Calculated properties

crystal  case  method  remark  result
gaseous WCp(CO)2⁻  anion of: dicarbonyl(cyclopentadienyl)tungsten  ωB97M-V//ωB97X-D3(BJ)  a ground state's spin is unsure  ground-state spin multiplicity 3
transition state of the gas-phase ligand exchange Rh(C2H4)2Cp + AlCl3 → Rh(C2H4)2Cl + AlCpCl2  singlet path, step 1 of 2  ωB97X-D3(BJ)  -  Rh-C distance (bond that the reaction breaks) 2.20 Å; Rh-C Mayer bond order (bond that the reaction breaks) 1.19; Al-Cl distance (bond that the reaction breaks) 2.17 Å; Al-Cl Mayer bond order (bond that the reaction breaks) 0.85; Rh-Cl distance (bond that the reaction forms) 2.61 Å; Rh-Cl Mayer bond order (bond that the reaction forms) 0.36
Ru_6/TaC(100) (clean surface)  lowest flat-lying form  r2SCAN+rVV10  -  shortest Ru-Ru distance within the cluster 2.48 Å; shortest distance to a surface C atom 1.95 Å; net Bader charge on the cluster -0.90 e; net Hirshfeld spin moment on the cluster 0.6 μB; adhesion energy against the free cluster frozen in this shape (positive if bound) 18.28 eV
organosilicate glass (SiCOH) with CH3/Si = 2/3 (Si27C18O45H54 model)  reaction Si-CH3 + HBr → Si-Br + CH4 of one molecule with one Si-CH3 bond, at one 1.85 Å bond picked for a low transition state, with the attacked Si bonded to 3 O and 1 C, and the leaving C to 3 H and 1 Si at angles of 110°, 111° and 112° to the bond, before the molecule comes  r2SCAN+rVV10  the glass is a bond-switching model  Bader charge of the attacked Si 3.15 e; Bader charge of the leaving C -0.74 e